Computed values

* orthorhombic SnGeO<sub>4</sub> [Pmn2<sub>1</sub>], indium-for-tin substitution, 1/4 substitution: PET-OMat-S (machine-learned potential) substitution energy 2.11 eV
* trigonal Ge<sub>5</sub>Si [P3m1], phosphorus-for-silicon substitution, 1/4 substitution: DFT-PBEsol substitution energy 0.35 eV
* monoclinic Pb<sub>6</sub>S<sub>5</sub>Se [P2/m], germanium-for-lead substitution (site 1 of 4), 1/12 substitution: DFT-PBEsol substitution energy 0.77 eV
* monoclinic HfTi<sub>3</sub>O<sub>8</sub> [Cm], niobium-for-titanium substitution (site 1 of 3), 1/9 substitution: vdW-DF (remark: doubtful: it includes the strain energy of another functional's geometry) substitution energy 1.44 eV